Simulation summary

Q: What does DFT-PBEsol give for Bi4O7 (P-1) (+2% isotropic strain within the (001) plane)?
A: The energy relative to the unstrained cell is 5.068 meV/atom and the mean in-plane stress, positive in tension is 2.456 GPa.

Q: What does r²SCAN+D3(BJ) give for AlGaSTe (P3m1) (-0.8% isotropic strain within the (0001) plane)?
A: The energy relative to the unstrained cell is 1.283 meV/atom and the mean in-plane stress, positive in tension is -0.951 GPa.

Task: estimate the DFT-PBEsol result for ScAuGe (F-43m) (-1.6% uniaxial strain along [111]).
Answer: energy relative to the unstrained cell 2.565 meV/atom and uniaxial stress, positive in tension -2.538 GPa

Task: estimate the revTPSS result for CoPS (Pmn21) (-2% strain applied along the [100] axis).
Answer: energy relative to the unstrained cell 3.858 meV/atom and uniaxial stress, positive in tension -4.585 GPa

Task: estimate the DFT-r2SCAN result for Mg2Si2PSbAs2 (C2) (-1.5% biaxial strain in the (001) plane).
Answer: energy relative to the unstrained cell 3.881 meV/atom and mean in-plane stress, positive in tension -1.725 GPa

Q: What does DFT-r2SCAN give for ordered Hg0.2Zn0.8S (I-4) (ε_biax = +1.6% in the (001) plane, all other strains zero)?
A: The energy relative to the unstrained cell is 5.119 meV/atom and the mean in-plane stress, positive in tension is 2.391 GPa.

Task: estimate the PET-MAD-S 1.6 (machine-learned potential) result for Mo (Im-3m) (+1.5% uniaxial strain along [001]).
Answer: energy relative to the unstrained cell 2.688 meV/atom and uniaxial stress, positive in tension 3.665 GPa

Task: estimate the DFT-PBEsol result for half-Heusler TiIrAs (F-43m) (+1% biaxial strain in the (001) plane, other dimensions held).
Answer: energy relative to the unstrained cell 4.014 meV/atom and mean in-plane stress, positive in tension 3.839 GPa

Q: What does optB88-vdW give for Br3INb2O2 (P1) (+1% strain applied along the [010] axis)?
A: The energy relative to the unstrained cell is 0.700 meV/atom and the uniaxial stress, positive in tension is 0.928 GPa.

Task: estimate the DFT-r2SCAN result for cubic Mg2Si (shear strain of +1.5% between the [001] and [110] directions).
Answer: energy relative to the unstrained cell 0.755 meV/atom and shear stress 0.765 GPa

Q: What does DFT-PBEsol give for In7Sn2 (P-31m) (ε_biax = +1.6% in the (11-20) plane, all other strains zero)?
A: The energy relative to the unstrained cell is 3.988 meV/atom and the mean in-plane stress, positive in tension is 1.559 GPa.

Q: What does vdW-DF-C09 give for NOP (Cc) (ε_biax = +3% in the (001) plane, all other strains zero)?
A: The energy relative to the unstrained cell is 6.821 meV/atom and the mean in-plane stress, positive in tension is 3.027 GPa.

Q: What does SOGGA give for CdNa2STe (P3m1) (shear strain of +2.25% between the [1-100] and [0001] directions)?
A: The energy relative to the unstrained cell is 0.647 meV/atom and the shear stress is 0.366 GPa.

Q: What does DFT-r2SCAN give for Cd4HgSTe4 (R3m) (+1.6% isotropic strain within the (0001) plane)?
A: The energy relative to the unstrained cell is 3.895 meV/atom and the mean in-plane stress, positive in tension is 1.154 GPa.

Task: estimate the DFT (LDA) result for As4Ga3In2N (R3m) (+3% isotropic strain within the (0001) plane).
Answer: energy relative to the unstrained cell 17.89 meV/atom and mean in-plane stress, positive in tension 4.167 GPa

Q: What does DFT (LDA) give for YNiSb (F-43m) (-3.6% biaxial strain in the (001) plane)?
A: The energy relative to the unstrained cell is 44.79 meV/atom and the mean in-plane stress, positive in tension is -10.70 GPa.